the reaction cyclo[C(CHC)CHCHCHCH]* → cyclo[C(CHC)CCHCHCH]* + H* on Ir(111) by harmonic transition-state theory on r2SCAN+rVV10//rev-vdW-DF2 (remark: the same calculation in rev-vdW-DF2 missed its lab check on barriers) -> log10 of the forward rate constant in s⁻¹ at 200 °C 2.8, log10 of the forward rate constant in s⁻¹ at 300 °C 4.6, log10 of the forward rate constant in s⁻¹ at 400 °C 5.9, log10 of the reverse rate constant in s⁻¹ at 300 °C, per site at unit coverages 7.6
the reaction Al(Me-amd)(CH3)2* → Al(Me-amd)(CH3)* + CH3* on Ru(10-11), Me-amd: N,N'-dimethylacetamidinate by harmonic transition-state theory on rev-vdW-DF2 (remark: this method missed its lab check on barriers; the saddle is mainly another motion than the bond's breaking) -> log10 of the forward rate constant in s⁻¹ at 200 °C 11.7, log10 of the forward rate constant in s⁻¹ at 300 °C 11.8, log10 of the forward rate constant in s⁻¹ at 400 °C 11.9, log10 of the reverse rate constant in s⁻¹ at 300 °C, per site at unit coverages 3.2, base-10 logarithm of the reactive sticking coefficient at 300 °C 0.0